Computed values

We ran HSE06 on r2SCAN geometries on 4H-SiC (space group P6₃mc) with 1.56% of the C atoms replaced by Ga (7.6×10²⁰ cm⁻³) (neutral dopant in a periodic supercell, hexagonal site with 4 Si neighbors, undoped r2SCAN lattice parameters, 3m site symmetry, without SOC) (remark: not checked against measurements) and found that its calculated band gap of the pristine host is 3.136 eV.
When SnO₂ (tetragonal, P42/mnm) with 3.12% Br occupancy of the O site (1.7×10²¹ cm⁻³) (periodic array of neutral dopants, at the undoped r2SCAN lattice, site symmetry m, no spin-orbit coupling) is calculated with HSE06 on r2SCAN geometries (remark: not checked against measurements), the calculated band gap of the pristine host is 2.827 eV.
When C2/m β-Ga₂O₃ with 4.17% Nb-for-Ga substitution (1.6×10²¹ dopants per cm³) (periodic supercell, dopant charge state q = 0, site next to 6 O, undoped r2SCAN cell parameters, site point group m, SOC not included) is calculated with HSE06 on r2SCAN geometries (remark: not checked against measurements), the calculated band gap of the pristine host is 4.149 eV.
We ran HSE06 on r2SCAN geometries on 4H-SiC:Ga (P63mc, [Ga] = 3.0×10²¹ cm⁻³, 6.25% of Si sites) (neutral dopant in a periodic supercell, hexagonal site with 4 C neighbors, undoped r2SCAN lattice parameters, 3m site symmetry, without SOC) (remark: not checked against measurements) and found that its calculated band gap of the pristine host is 3.137 eV.
We ran TASK on r2SCAN geometries on GaAs (F-43m) with Si replacing 1.56% of the Ga atoms (3.4×10²⁰ cm⁻³) (non-SOC calculation, ordered array of neutral impurities, host at its undoped r2SCAN lattice constants) (remark: not checked against measurements) and found that its calculated band gap of the pristine host is 1.543 eV.
We ran HSE06 on r2SCAN geometries on 4H-SiC (space group P6₃mc) with 1.56% of the Si atoms replaced by Ga (7.6×10²⁰ cm⁻³) (neutral dopant in a periodic supercell, hexagonal site with 4 C neighbors, undoped r2SCAN lattice parameters, 3m site symmetry, without SOC) (remark: not checked against measurements) and found that its calculated band gap of the pristine host is 3.136 eV.
We ran LAK on r2SCAN geometries on rhombohedral InGaZnO₄ (R3m) with Al substituting for 25% of the In (3.1×10²¹ dopants per cm³) (Ga and Zn on separate crystal planes, periodically arranged neutral dopants, cell fixed to the undoped r2SCAN one, spin-orbit interaction omitted) (remark: not checked against measurements) and found that its calculated band gap of the pristine host is 1.981 eV and its calculated minimum filled-to-empty band gap E_gap of the doped material across the Brillouin-zone sampling points is 2.005 eV.
We ran LAK on r2SCAN geometries on ZnO (P63mc) with H on 2.78% of the O sites (1.2×10²¹ cm⁻³) (periodic array of neutral dopants, at the undoped r2SCAN lattice, site symmetry 3m, no spin-orbit coupling) (remark: not checked against measurements) and found that its calculated band gap of the pristine host is 1.465 eV.
We ran HSE06 on r2SCAN geometries on Si₃Ge (P-4m2) doped with boron to 7.5×10²⁰ cm⁻³ (2.08% of the silicon sites) (ordered alloy, periodic array of neutral dopants, site beside 4 Si, at the undoped r2SCAN lattice, site symmetry -42m, no spin-orbit coupling) (remark: not checked against measurements) and found that its calculated band gap of the pristine host is 0.908 eV.
When InAs (F-43m) with Se replacing 3.12% of the As atoms (5.6×10²⁰ cm⁻³) (neutral dopants in a periodic supercell, lattice constants fixed at the undoped r2SCAN+rVV10 values, without SOC) is calculated with LAK on r2SCAN geometries (remark: not checked against measurements), the calculated band gap of the pristine host is 0.588 eV.
When C2/m β-Ga₂O₃ with 4.17% Ge-for-Ga substitution (1.6×10²¹ dopants per cm³) (periodic supercell, dopant charge state q = 0, site next to 4 O, undoped r2SCAN cell parameters, site point group m, SOC not included) is calculated with HSE06 on r2SCAN geometries (remark: not checked against measurements), the calculated band gap of the pristine host is 4.149 eV.
When Ga-doped Ge (Fd-3m, 6.8×10²⁰ cm⁻³, 1.56 at.% substitutional Ga) (periodic arrangement of neutral dopant atoms, undoped bulk r2SCAN cell dimensions, without spin-orbit coupling, E_CBM evaluated at L) is calculated with DFT-r2SCAN (remark: not checked against measurements; the band edge that is followed isn't the host's outermost in this method), the calculated band gap of the pristine host is 0.448 eV.
We ran LAK on r2SCAN geometries on InP (F-43m) with Mg replacing 3.12% of the In atoms (6.1×10²⁰ cm⁻³) (neutral dopants in a periodic supercell, lattice constants fixed at the undoped r2SCAN+rVV10 values, without SOC) (remark: not checked against measurements) and found that its calculated band gap of the pristine host is 1.599 eV.
When β-Ga₂O₃:H (C2/m, [H] = 9.5×10²⁰ cm⁻³, on 1.67% of O sites) (ordered neutral dopants, 3 Ga neighbors (1 tetrahedral), undoped-host lattice (r2SCAN), site sym. m, w/o SOC) is calculated with HSE06 on r2SCAN geometries (remark: not checked against measurements), the calculated band gap of the pristine host is 4.151 eV.
We ran LAK on r2SCAN geometries on Ti-substituted ZnO (P63mc, Zn-site dopant fraction 6.25%, dopant concentration 2.6×10²¹ cm⁻³) (non-SOC calculation, ordered array of neutral impurities, host at its undoped r2SCAN lattice constants) (remark: not checked against measurements) and found that its calculated band gap of the pristine host is 1.464 eV.
We ran TASK on r2SCAN geometries on Cd-substituted GaN (P63mc, Ga-site dopant fraction 2.08%, dopant density 9.2×10²⁰ cm⁻³) (non-SOC calculation, ordered array of neutral impurities, host at its undoped r2SCAN lattice constants) (remark: not checked against measurements) and found that its calculated band gap of the pristine host is 2.980 eV.
When Tl-doped Ge (Fd-3m, 6.8×10²⁰ cm⁻³, 1.56 at.% substitutional Tl) (periodic arrangement of neutral dopant atoms, undoped bulk r2SCAN cell dimensions, without spin-orbit coupling, E_CBM evaluated at L) is calculated with DFT-r2SCAN (remark: not checked against measurements; the band edge that is followed isn't the host's outermost in this method), the calculated band gap of the pristine host is 0.448 eV.
When 3C-SiC (F-43m) with P on 0.926% of the C sites (4.5×10²⁰ cm⁻³) (periodic array of neutral dopants, at the undoped r2SCAN lattice, no spin-orbit coupling) is calculated with LAK on r2SCAN geometries (remark: not checked against measurements), the calculated band gap of the pristine host is 2.135 eV.
We ran TASK on r2SCAN geometries on SiGe (F-43m) with Bi replacing 3.7% of the Ge atoms (8.7×10²⁰ cm⁻³) (ordered alloy, neutral dopants in a periodic supercell, undoped r2SCAN lattice parameters, without SOC) (remark: not checked against measurements) and found that its calculated band gap of the pristine host is 1.105 eV.
When Si₃Ge (P-4m2) with 4.17% P occupancy of the Si sites (dopant density 1.5×10²¹ cm⁻³) (ordered alloy, periodic array of neutral dopants, site beside 4 Si, at the undoped r2SCAN lattice, site symmetry -42m, no spin-orbit coupling) is calculated with HSE06 on r2SCAN geometries (remark: not checked against measurements), the calculated band gap of the pristine host is 0.905 eV.
When C2/m β-Ga₂O₃ with 4.17% Y-for-Ga substitution (1.6×10²¹ dopants per cm³) (periodic supercell, dopant charge state q = 0, site next to 6 O, undoped r2SCAN cell parameters, site point group m, SOC not included) is calculated with LAK on r2SCAN geometries (remark: not checked against measurements), the calculated band gap of the pristine host is 3.243 eV and the calculated minimum filled-to-empty band gap E_gap of the doped material across the Brillouin-zone sampling points is 3.407 eV.
We ran DFT-r2SCAN on 4H-SiC:Ge (P63mc, [Ge] = 1.3×10²¹ cm⁻³, 2.78% of C sites) (neutral impurity under periodic boundary conditions, cubic-like (k) site surrounded by 4 Si, site-symmetry group 3m, cell held at the undoped r2SCAN lattice, without spin-orbit coupling) (remark: not checked against measurements) and found that its calculated band gap of the pristine host is 2.605 eV.
We ran LAK on r2SCAN geometries on Te-substituted GaN (P63mc, N-site dopant fraction 2.78%, dopant concentration 1.2×10²¹ cm⁻³) (non-SOC calculation, ordered array of neutral impurities, host at its undoped r2SCAN lattice constants) (remark: not checked against measurements) and found that its calculated band gap of the pristine host is 2.704 eV.
When 2H-MoTe2 (P63/mmc) with P on 6.25% of the Te sites (1.6×10²¹ cm⁻³) (bulk layered crystal, periodic array of neutral dopants, at the undoped r2SCAN+rVV10 lattice, no spin-orbit coupling) is calculated with LAK on r2SCAN+rVV10 geometries (remark: not checked against measurements), the calculated band gap of the pristine host is 0.942 eV.